Computed values

* tetragonal MgHg$_2$CdTe$_4$ (I$\bar{4}$2m): r2SCAN+rVV10 modulus of rigidity 13 GPa, modulus of elasticity in tension 36 GPa
* orthorhombic RuNbO$_4$ (Cmmm): r²SCAN (remark: the magnetic order is undecided) maximum on-site magnetic moment 0.75 μ_B, saturation magnetization 0.20 T, magnitude of the spin polarization at the Fermi level 72 %
* triclinic MnW$_7$(P$_2$O$_7$)$_8$ (P$\bar{1}$): HSE06 (remark: the magnetic order is undecided) maximum on-site magnetic moment 4.19 μ_B, saturation magnetization 0.19 T, E(lowest non-FM order) − E(FM) -1 meV per magnetic atom
* tetragonal MnGaAl (P4/nmm): r2SCAN, from the Fermi surface direction-averaged plasma frequency 4.98 eV
* tetragonal Nb$_{54}$B (P4/mmm), ISPIN = 1: r²SCAN crystal density 8.49 g/cm^3, cohesion energy 6.43 eV atom⁻¹, DOS at the Fermi level 1.373 per eV per atom
* monoclinic CrP$_2$ (C2/m), interstitial Li atom (Li$_\text{i}$): r²SCAN interstitial lithium binding energy -1.58 eV, insertion voltage for a single Li atom -1.58 V, relaxation volume of one Li interstitial 9.5 Å^3, change in total cell magnetisation on addition of one lithium atom 0.00 μ_B
* Ga2GeTe (I-42d): r2SCAN+rVV10 modulus of rigidity 34 GPa, modulus of elasticity in tension 84 GPa
* triclinic Ba$_8$Cr$_7$SbF$_{40}$ (P1), gap: own, wavelength: 589, thickness: 500: r2SCAN+U with independent particles and r2SCAN+U's gap, at long wavelengths zero-frequency IPA refractive index n(0) 1.63, independent-particle birefringence Δn in the long-wavelength limit 0.023
* tetragonal HfSnSe (P4/nmm): r²SCAN formation enthalpy -0.78 eV atom⁻¹
* rhombohedral Zn$_4$Al (R$\bar{3}$m): r²SCAN crystal density 6.52 g/cm^3, energy relative to the most stable decomposition products 27 meV per atom, cohesion energy 1.87 eV atom⁻¹, DOS at the Fermi level 0.28 per eV per atom
* tetragonal Tm$_2$PbTe (I4$_1$/amd): r2SCAN+rVV10 (remark: 4f levels left out) theoretical band gap 0.00 eV
* hexagonal AgZn$_{18}$W$_{17}$N$_{36}$ (111) (P$\bar{6}$m2): r²SCAN specific surface energy 1.75 J m-2